{"formula": "La3Pt3In2Ga", "sg": "Amm2", "xc": "rev-vdW-DF2", "remark": "doubtful: it includes the strain energy of another functional's geometry", "formation energy referenced to the P-62m phases of LaPtIn and LaPtGa [meV per atom]": 0.496}